DFT results

- amorphous InGaZnO4 of low density (4.75 g/cm³), O atom (of a hydroxyl; neighbours In at 2.18 Å (which has 5 O), In at 2.26 Å (5 O), In at 2.28 Å (5 O); H at 0.999 Å; 1.0 Å from the defect) at interstitial H (charge +1; as a hydroxyl; nearest metals In at 2.5 Å, In at 2.5 Å, Zn at 2.6 Å, In at 2.7 Å and In at 2.7 Å): LAK ΔSCF on r²SCAN geometries (remark: a learned potential made the glass; without the cell's charged background, about 0.2 eV higher per unit of positive charge) O 1s BE shift vs. mean O BE of the defect-free film 1.84 eV